First-principles data

According to DFT (r2SCAN), ZnNi$_{3}$S$_{4}$ (zinc nickel sulfide) (P$\bar{4}$3m, no. 215) has a formation energy from the elements of -0.32 eV per atom.
According to DFT (LDA), La2Cu2S5 (P42/m) has a theoretical energy band gap of 0.00 eV.